FeAlO2(OH)2 in Fdd2 by r2SCAN+U => density 4.05 g/cm³
BiB2AsO6 in P1 by r2SCAN => density 5.14 g/cm³, energy above competing phases 47 meV/atom, cohesive energy 5.38 eV/atom
CeNbCo7 in R-3m by PBE => density 8.95 g/cm³, energy above competing phases 41 meV/atom, cohesive energy 5.29 eV/atom, states at Fermi level 1.53 per eV per atom
Cs2MnF5 in P4/mmm by r2SCAN+U => density 3.97 g/cm³, energy above competing phases -35 meV/atom
Rb3Fe4(PO4)4 in P1 by r2SCAN => density 3.28 g/cm³, energy above competing phases 41 meV/atom, cohesive energy 5.11 eV/atom, states at Fermi level 0.55 per eV per atom
MnPd2F6 in P21/c by r2SCAN+U => density 5.13 g/cm³, energy above competing phases 13 meV/atom
MgMn2Ni4Al in P4/mmm by r2SCAN => density 6.59 g/cm³, energy above competing phases 36 meV/atom, cohesive energy 4.13 eV/atom, states at Fermi level 0.42 per eV per atom
FeIn2O5H in P-3m1 by r2SCAN+rVV10 => density 6.02 g/cm³, energy above competing phases 37 meV/atom, cohesive energy 4.68 eV/atom
KAs in P212121 by r2SCAN => density 3.02 g/cm³, energy above competing phases -24 meV/atom, cohesive energy 2.45 eV/atom
LuTaO4 (lutetium orthotantalate) in I41/amd by r2SCAN => density 8.26 g/cm³, energy above competing phases 156 meV/atom, cohesive energy 7.31 eV/atom [experimental value: LuTaO4 (phase not stated): density 9.75 g/cm³]
RbBiF6 in R-3 by PBE => density 4.42 g/cm³, energy above competing phases -203 meV/atom, cohesive energy 3.50 eV/atom
NaCaBi in P4/nmm by r2SCAN+rVV10 => density 4.97 g/cm³, energy above competing phases 15 meV/atom, cohesive energy 2.79 eV/atom